First-principles data

[r²SCAN on HSE06 geometries] 4H-silicon carbide, native C interstitial complexed with vanadium replacing Si, 4H polytype, charge +2, spin 1/2, on the quasi-cubic site of Si, about Cs symmetry, nucleus: Si with 4 C at 1.87 to 1.88 Å, 3.27 Å from the atom with the most spin, mean of 2 alike (remark: the isotropic part lacks core polarization): isotropic hyperfine constant a(²⁹Si) = -17.0 MHz, anisotropic ²⁹Si hyperfine constant b (A∥ = a + 2b) = -1.60 MHz